DFT results

Within HSE12, the (010) surface plane of Cd2CaCs2S4 (space group #12) (film thickness 6.3 Å) (remark: doubtful: the cell's symmetry or starting geometry may have kept it from a lower structure) is found to have a calculated smallest direct gap of 2.190 eV. Within r²SCAN, the (110) surface plane of AgScSrSeTe2 (space group #63) (film thickness 8.1 Å) is found to have a calculated smallest direct gap of 1.591 eV.